{"compound": "diamond cubic silicon", "space_group": "Fd-3m, No. 227", "system": "Al at a substitutional site complexed with Pt at a substitutional site (AlSi–PtSi), charge 0, spin 1/2, about C1 symmetry, nucleus: Si with 3 Si at 2.34 to 2.36 Å and 1 Al at 2.43 Å, 6.07 Å from the atom with the most spin", "method": "HSE06 hybrid DFT", "Voronoi spin population of the atom [electrons]": 0.043, "atomic s spin population ρs (PAW sphere) [electrons]": 0.003, "Np↑ − Np↓ in the atom's PAW sphere [electrons]": 0.018}